Simulation summary

Boltzmann equation in r2SCAN+rVV10 gives ZrSnO3 (R-3) a relative coherence contribution to the lattice thermal conductivity at room temperature (BTE, r2SCAN) of 1.86 %, an average frequency-normalised phonon linewidth at room temperature (Boltzmann transport, r2SCAN) of 2.10 % and a direction-averaged lattice contribution to the thermal conductivity at room temperature from Boltzmann transport theory at the r2SCAN level of 10.84 W m-1 K-1.

Boltzmann equation in r2SCAN predicts that chalcopyrite cadmium silicon arsenide (I-42d, No. 122) has a relative coherence contribution to the lattice thermal conductivity at room temperature (BTE, r2SCAN) of 1.52 %, a ratio of largest to smallest principal lattice thermal conductivity at room temperature from the phonon Boltzmann equation at the r²SCAN level of 1.11, a minimum over directions of the lattice thermal conductivity κ_l at room temperature from r2SCAN Boltzmann transport of 7.14 W m-1 K-1, an average frequency-normalised phonon linewidth at room temperature (Boltzmann transport, r2SCAN) of 0.99 % and an average lattice thermal conductivity at room temperature (r2SCAN) of 7.66 W m-1 K-1.

Boltzmann equation in r2SCAN predicts that In1 Nb1 O6 Sr2 (P2_1/c, No. 14) has a relative coherence contribution to the lattice thermal conductivity at room temperature (BTE, r2SCAN) of 14.00 %, a ratio of largest to smallest principal lattice thermal conductivity at room temperature from the phonon Boltzmann equation at the r²SCAN level of 1.08, a minimum over directions of the lattice thermal conductivity κ_l at room temperature from r2SCAN Boltzmann transport of 3.50 W m-1 K-1, an average frequency-normalised phonon linewidth at room temperature (Boltzmann transport, r2SCAN) of 3.10 % and an average lattice thermal conductivity at room temperature (r2SCAN) of 3.64 W m-1 K-1.

Boltzmann equation in r2SCAN+D4 predicts that Sb8 Te9 (R-3m, No. 166) has a relative coherence contribution to the lattice thermal conductivity at room temperature (BTE, r2SCAN) of 19.50 % and a mean relative phonon linewidth at room temperature (dispersion-corrected r2SCAN) of 3.5 %.

Boltzmann equation in r2SCAN+rVV10 predicts that ordered GaSb0.75As0.25 (P-43m, No. 215) has a relative coherence contribution to the lattice thermal conductivity at room temperature (BTE, r2SCAN) of 1.00 %, a ratio of largest to smallest principal lattice thermal conductivity at room temperature from the phonon Boltzmann equation at the r²SCAN level of 1.00, a minimum over directions of the lattice thermal conductivity κ_l at room temperature from r2SCAN Boltzmann transport of 25.83 W m-1 K-1, an average frequency-normalised phonon linewidth at room temperature (Boltzmann transport, r2SCAN) of 0.50 % and a direction-averaged lattice contribution to the thermal conductivity at room temperature from Boltzmann transport theory at the r2SCAN level of 25.83 W m-1 K-1. When GaSb0.75As0.25 (alloy, F-43m) is measured, the thermal conductivity is 0.058 W/(cm K) (ceramic, 300 K, total, hot pressed).

Boltzmann equation in r2SCAN gives beta-HfB2O5 a relative coherence contribution to the lattice thermal conductivity at room temperature (BTE, r2SCAN) of 3.54 %, a ratio of largest to smallest principal lattice thermal conductivity at room temperature from the phonon Boltzmann equation at the r²SCAN level of 1.29, a lattice thermal conductivity along the least conductive direction at room temperature (r2SCAN) of 11.8 W m-1 K-1, an average frequency-normalised phonon linewidth at room temperature (Boltzmann transport, r2SCAN) of 0.88 % and a direction-averaged lattice contribution to the thermal conductivity at room temperature from Boltzmann transport theory at the r2SCAN level of 12.94 W m-1 K-1.

Boltzmann equation in r2SCAN gives In1 O3 Sc1 (P6_3cm, No. 185) a relative coherence contribution to the lattice thermal conductivity at room temperature (BTE, r2SCAN) of 24.62 %, a ratio of largest to smallest principal lattice thermal conductivity at room temperature from the phonon Boltzmann equation at the r²SCAN level of 1.57, a minimum over directions of the lattice thermal conductivity κ_l at room temperature from r2SCAN Boltzmann transport of 2.30 W m-1 K-1, an average frequency-normalised phonon linewidth at room temperature (Boltzmann transport, r2SCAN) of 5.07 % and an average lattice thermal conductivity at room temperature (r2SCAN) of 2.7 W m-1 K-1.

Boltzmann equation in r2SCAN+rVV10 gives C4 Pt1 Th6 (Cmcm, No. 63) a relative coherence contribution to the lattice thermal conductivity at room temperature (BTE, r2SCAN) of 8.18 % and an average frequency-normalised phonon linewidth at room temperature (Boltzmann transport, r2SCAN) of 2.21 %.

Boltzmann equation in r2SCAN+rVV10 predicts that MgCd2S3 (Cmc21) has a relative coherence contribution to the lattice thermal conductivity at room temperature (BTE, r2SCAN) of 1.36 %, a ratio of largest to smallest principal lattice thermal conductivity at room temperature from the phonon Boltzmann equation at the r²SCAN level of 1.28, a minimum over directions of the lattice thermal conductivity κ_l at room temperature from r2SCAN Boltzmann transport of 5.42 W m-1 K-1, an average frequency-normalised phonon linewidth at room temperature (Boltzmann transport, r2SCAN) of 1.32 % and a direction-averaged lattice thermal conductivity κ_L at room temperature from dispersion-corrected r2SCAN of 6.13 W m-1 K-1.

Boltzmann equation in r2SCAN+rVV10 gives MgGa2Te4 (I-4) a relative coherence contribution to the lattice thermal conductivity at room temperature (BTE, r2SCAN) of 1.00 %, a ratio of largest to smallest principal lattice thermal conductivity at room temperature from the phonon Boltzmann equation at the r²SCAN level of 1.37, a minimum over directions of the lattice thermal conductivity κ_l at room temperature from r2SCAN Boltzmann transport of 3.66 W m-1 K-1, an average frequency-normalised phonon linewidth at room temperature (Boltzmann transport, r2SCAN) of 0.90 % and a direction-averaged lattice contribution to the thermal conductivity at room temperature from Boltzmann transport theory at the r2SCAN level of 4.11 W m-1 K-1.

Boltzmann equation in r2SCAN+rVV10 gives In2 Se2 Te1 (I4_1md, No. 109) a relative coherence contribution to the lattice thermal conductivity at room temperature (BTE, r2SCAN) of 5.55 %, a ratio of largest to smallest principal lattice thermal conductivity at room temperature from the phonon Boltzmann equation at the r²SCAN level of 1.03, a minimum over directions of the lattice thermal conductivity κ_l at room temperature from r2SCAN Boltzmann transport of 1.20 W m-1 K-1, an average frequency-normalised phonon linewidth at room temperature (Boltzmann transport, r2SCAN) of 1.96 % and a direction-averaged lattice contribution to the thermal conductivity at room temperature from Boltzmann transport theory at the r2SCAN level of 1.22 W m-1 K-1.

Boltzmann equation in r2SCAN predicts that wurtzite-derived orthorhombic zinc tin nitride (Pna2_1, No. 33) has a relative coherence contribution to the lattice thermal conductivity at room temperature (BTE, r2SCAN) of 0.49 %, a ratio of largest to smallest principal lattice thermal conductivity at room temperature from the phonon Boltzmann equation at the r²SCAN level of 1.06, a minimum over directions of the lattice thermal conductivity κ_l at room temperature from r2SCAN Boltzmann transport of 44.19 W m-1 K-1, an average frequency-normalised phonon linewidth at room temperature (Boltzmann transport, r2SCAN) of 0.41 % and a direction-averaged lattice contribution to the thermal conductivity at room temperature from Boltzmann transport theory at the r2SCAN level of 45.38 W m-1 K-1.

Boltzmann equation in r2SCAN+rVV10 gives As1 Mg2 N3 (Cmc2_1, No. 36) a relative coherence contribution to the lattice thermal conductivity at room temperature (BTE, r2SCAN) of 0.57 %, a ratio of largest to smallest principal lattice thermal conductivity at room temperature from the phonon Boltzmann equation at the r²SCAN level of 1.28, a minimum over directions of the lattice thermal conductivity κ_l at room temperature from r2SCAN Boltzmann transport of 40.21 W m-1 K-1, an average frequency-normalised phonon linewidth at room temperature (Boltzmann transport, r2SCAN) of 0.60 % and a direction-averaged lattice contribution to the thermal conductivity at room temperature from Boltzmann transport theory at the r2SCAN level of 44.92 W m-1 K-1.

Boltzmann equation in r2SCAN gives iron diboride (Pnma, No. 62) a relative coherence contribution to the lattice thermal conductivity at room temperature (BTE, r2SCAN) of 0.00 %, a ratio of largest to smallest principal lattice thermal conductivity at room temperature from the phonon Boltzmann equation at the r²SCAN level of 1.13, a minimum over directions of the lattice thermal conductivity κ_l at room temperature from r2SCAN Boltzmann transport of 50.58 W m-1 K-1, an average frequency-normalised phonon linewidth at room temperature (Boltzmann transport, r2SCAN) of 0.40 % and an average lattice thermal conductivity at room temperature (r2SCAN) of 53.07 W m-1 K-1.

Boltzmann equation in r2SCAN predicts that half-Heusler TiPdSn has a relative coherence contribution to the lattice thermal conductivity at room temperature (BTE, r2SCAN) of 0.49 %, a ratio of largest to smallest principal lattice thermal conductivity at room temperature from the phonon Boltzmann equation at the r²SCAN level of 1.00, a minimum over directions of the lattice thermal conductivity κ_l at room temperature from r2SCAN Boltzmann transport of 14.53 W m-1 K-1, an average frequency-normalised phonon linewidth at room temperature (Boltzmann transport, r2SCAN) of 0.57 % and a direction-averaged lattice contribution to the thermal conductivity at room temperature from Boltzmann transport theory at the r2SCAN level of 14.53 W m-1 K-1.

Boltzmann equation in r2SCAN predicts that Lu1 Pr1 Se3 (Cmcm, No. 63) has a relative coherence contribution to the lattice thermal conductivity at room temperature (BTE, r2SCAN) of 6.00 %, a ratio of largest to smallest principal lattice thermal conductivity at room temperature from the phonon Boltzmann equation at the r²SCAN level of 1.81, a lattice thermal conductivity along the least conductive direction at room temperature (r2SCAN) of 1.63 W m-1 K-1, an average frequency-normalised phonon linewidth at room temperature (Boltzmann transport, r2SCAN) of 1.73 % and a direction-averaged lattice contribution to the thermal conductivity at room temperature from Boltzmann transport theory at the r2SCAN level of 2.08 W m-1 K-1.

Boltzmann equation in r2SCAN predicts that Lu2WO6 (P2/c) has a relative coherence contribution to the lattice thermal conductivity at room temperature (BTE, r2SCAN) of 9.65 %, a ratio of largest to smallest principal lattice thermal conductivity at room temperature from the phonon Boltzmann equation at the r²SCAN level of 1.30, a minimum over directions of the lattice thermal conductivity κ_l at room temperature from r2SCAN Boltzmann transport of 4.38 W m-1 K-1, an average frequency-normalised phonon linewidth at room temperature (Boltzmann transport, r2SCAN) of 1.95 % and an average lattice thermal conductivity at room temperature (r2SCAN) of 5.1 W m-1 K-1.

Boltzmann equation in r2SCAN predicts that actinium oxyfluoride (F-43m, No. 216) has a relative coherence contribution to the lattice thermal conductivity at room temperature (BTE, r2SCAN) of 1.00 %, a ratio of largest to smallest principal lattice thermal conductivity at room temperature from the phonon Boltzmann equation at the r²SCAN level of 1.00, a minimum over directions of the lattice thermal conductivity κ_l at room temperature from r2SCAN Boltzmann transport of 12.19 W m-1 K-1, an average frequency-normalised phonon linewidth at room temperature (Boltzmann transport, r2SCAN) of 1.90 % and an average lattice thermal conductivity at room temperature (r2SCAN) of 12.19 W m-1 K-1.

Boltzmann equation in r2SCAN gives Rh1 S1 Sn1 (P2_1/c, No. 14) a relative coherence contribution to the lattice thermal conductivity at room temperature (BTE, r2SCAN) of 0.62 %, a ratio of largest to smallest principal lattice thermal conductivity at room temperature from the phonon Boltzmann equation at the r²SCAN level of 1.09, a minimum over directions of the lattice thermal conductivity κ_l at room temperature from r2SCAN Boltzmann transport of 13.61 W m-1 K-1, an average frequency-normalised phonon linewidth at room temperature (Boltzmann transport, r2SCAN) of 0.66 % and an average lattice thermal conductivity at room temperature (r2SCAN) of 14.1 W m-1 K-1.

Boltzmann equation in r2SCAN+rVV10 predicts that As2 Ca1 Mg1 Ra1 (Cmc2_1, No. 36) has a relative coherence contribution to the lattice thermal conductivity at room temperature (BTE, r2SCAN) of 3.95 %, a ratio of largest to smallest principal lattice thermal conductivity at room temperature from the phonon Boltzmann equation at the r²SCAN level of 1.45, a minimum over directions of the lattice thermal conductivity κ_l at room temperature from r2SCAN Boltzmann transport of 1.56 W m-1 K-1, an average frequency-normalised phonon linewidth at room temperature (Boltzmann transport, r2SCAN) of 1.74 % and a direction-averaged lattice thermal conductivity κ_L at room temperature from dispersion-corrected r2SCAN of 1.88 W m-1 K-1.

Boltzmann equation in r2SCAN+rVV10 gives stannite Cu2CdSiTe4 a relative coherence contribution to the lattice thermal conductivity at room temperature (BTE, r2SCAN) of 2.00 %, a ratio of largest to smallest principal lattice thermal conductivity at room temperature from the phonon Boltzmann equation at the r²SCAN level of 1.27, a minimum over directions of the lattice thermal conductivity κ_l at room temperature from r2SCAN Boltzmann transport of 4.28 W m-1 K-1, an average frequency-normalised phonon linewidth at room temperature (Boltzmann transport, r2SCAN) of 1.60 % and a direction-averaged lattice thermal conductivity κ_L at room temperature from dispersion-corrected r2SCAN of 5.04 W m-1 K-1.

Boltzmann equation in r2SCAN gives Cu2 O4 Zn1 (I4_1/amd, No. 141) a relative coherence contribution to the lattice thermal conductivity at room temperature (BTE, r2SCAN) of 2.00 %, a ratio of largest to smallest principal lattice thermal conductivity at room temperature from the phonon Boltzmann equation at the r²SCAN level of 4.65, a minimum over directions of the lattice thermal conductivity κ_l at room temperature from r2SCAN Boltzmann transport of 6.99 W m-1 K-1, an average frequency-normalised phonon linewidth at room temperature (Boltzmann transport, r2SCAN) of 1.20 % and an average lattice thermal conductivity at room temperature (r2SCAN) of 23.98 W m-1 K-1.

Boltzmann equation in r2SCAN predicts that La2ReO5 (I4/m) has a relative coherence contribution to the lattice thermal conductivity at room temperature (BTE, r2SCAN) of 6.56 %, a ratio of largest to smallest principal lattice thermal conductivity at room temperature from the phonon Boltzmann equation at the r²SCAN level of 1.03, a minimum over directions of the lattice thermal conductivity κ_l at room temperature from r2SCAN Boltzmann transport of 6.05 W m-1 K-1, a mean relative phonon linewidth at room temperature (r2SCAN) of 2.7 % and a direction-averaged lattice contribution to the thermal conductivity at room temperature from Boltzmann transport theory at the r2SCAN level of 6.12 W m-1 K-1.

Boltzmann equation in r2SCAN gives Ba1 Li4 P2 (R-3m, No. 166) a relative coherence contribution to the lattice thermal conductivity at room temperature (BTE, r2SCAN) of 7.56 %, a ratio of largest to smallest principal lattice thermal conductivity at room temperature from the phonon Boltzmann equation at the r²SCAN level of 1.29, a minimum over directions of the lattice thermal conductivity κ_l at room temperature from r2SCAN Boltzmann transport of 2.62 W m-1 K-1, an average frequency-normalised phonon linewidth at room temperature (Boltzmann transport, r2SCAN) of 2.72 % and an average lattice thermal conductivity at room temperature (r2SCAN) of 3.1 W m-1 K-1.

Boltzmann equation in r2SCAN predicts that SrGa2As2 (P2/m) has a relative coherence contribution to the lattice thermal conductivity at room temperature (BTE, r2SCAN) of 5.23 %, a ratio of largest to smallest principal lattice thermal conductivity at room temperature from the phonon Boltzmann equation at the r²SCAN level of 1.60, a minimum over directions of the lattice thermal conductivity κ_l at room temperature from r2SCAN Boltzmann transport of 3.61 W m-1 K-1, an average frequency-normalised phonon linewidth at room temperature (Boltzmann transport, r2SCAN) of 1.06 % and a direction-averaged lattice contribution to the thermal conductivity at room temperature from Boltzmann transport theory at the r2SCAN level of 4.70 W m-1 K-1.

Boltzmann equation in r2SCAN gives Pt2 Te2 Tm5 (Cmce, No. 64) a relative coherence contribution to the lattice thermal conductivity at room temperature (BTE, r2SCAN) of 17.22 % and a mean relative phonon linewidth at room temperature (r2SCAN) of 2.2 %.

Boltzmann equation in r2SCAN predicts that scheelite-type samarium arsenate has a relative coherence contribution to the lattice thermal conductivity at room temperature (BTE, r2SCAN) of 2.44 %, a ratio of largest to smallest principal lattice thermal conductivity at room temperature from the phonon Boltzmann equation at the r²SCAN level of 1.40, a lattice thermal conductivity along the least conductive direction at room temperature (r2SCAN) of 7.08 W m-1 K-1, an average frequency-normalised phonon linewidth at room temperature (Boltzmann transport, r2SCAN) of 1.13 % and a direction-averaged lattice contribution to the thermal conductivity at room temperature from Boltzmann transport theory at the r2SCAN level of 8.96 W m-1 K-1.

Boltzmann equation in r2SCAN predicts that F4 In1 Li1 (Pbcn, No. 60) has a relative coherence contribution to the lattice thermal conductivity at room temperature (BTE, r2SCAN) of 14.75 %, a ratio of largest to smallest principal lattice thermal conductivity at room temperature from the phonon Boltzmann equation at the r²SCAN level of 2.39, a minimum over directions of the lattice thermal conductivity κ_l at room temperature from r2SCAN Boltzmann transport of 1.78 W m-1 K-1, an average frequency-normalised phonon linewidth at room temperature (Boltzmann transport, r2SCAN) of 3.51 %, a direction-averaged lattice contribution to the thermal conductivity at room temperature from Boltzmann transport theory at the r2SCAN level of 3.21 W m-1 K-1 and a direction-averaged κ_L (r2SCAN, 300 K, 20 nm grains) of 1.99 W m-1 K-1.

Boltzmann equation in r2SCAN predicts that ThGeO4 (I41/a) has a relative coherence contribution to the lattice thermal conductivity at room temperature (BTE, r2SCAN) of 3.22 %, a ratio of largest to smallest principal lattice thermal conductivity at room temperature from the phonon Boltzmann equation at the r²SCAN level of 1.22, a minimum over directions of the lattice thermal conductivity κ_l at room temperature from r2SCAN Boltzmann transport of 7.54 W m-1 K-1, an average frequency-normalised phonon linewidth at room temperature (Boltzmann transport, r2SCAN) of 1.28 % and an average lattice thermal conductivity at room temperature (r2SCAN) of 8.66 W m-1 K-1.

Boltzmann equation in r2SCAN predicts that AgZn3GaS5 (P1) has a relative coherence contribution to the lattice thermal conductivity at room temperature (BTE, r2SCAN) of 3.78 %, a ratio of largest to smallest principal lattice thermal conductivity at room temperature from the phonon Boltzmann equation at the r²SCAN level of 1.36, a minimum over directions of the lattice thermal conductivity κ_l at room temperature from r2SCAN Boltzmann transport of 3.95 W m-1 K-1, an average frequency-normalised phonon linewidth at room temperature (Boltzmann transport, r2SCAN) of 1.87 % and an average lattice thermal conductivity at room temperature (r2SCAN) of 4.57 W m-1 K-1.

Boltzmann equation in r2SCAN gives Ir1 O12 Sc6 (R-3, No. 148) a relative coherence contribution to the lattice thermal conductivity at room temperature (BTE, r2SCAN) of 11.63 % and a mean relative phonon linewidth at room temperature (r2SCAN) of 2.3 %.

Boltzmann equation in r2SCAN gives Hf3O3N2 (Cmcm) a relative coherence contribution to the lattice thermal conductivity at room temperature (BTE, r2SCAN) of 2.00 %, a ratio of largest to smallest principal lattice thermal conductivity at room temperature from the phonon Boltzmann equation at the r²SCAN level of 1.42, a lattice thermal conductivity along the least conductive direction at room temperature (r2SCAN) of 12.4 W m-1 K-1, an average frequency-normalised phonon linewidth at room temperature (Boltzmann transport, r2SCAN) of 1.40 % and a direction-averaged lattice contribution to the thermal conductivity at room temperature from Boltzmann transport theory at the r2SCAN level of 15.47 W m-1 K-1.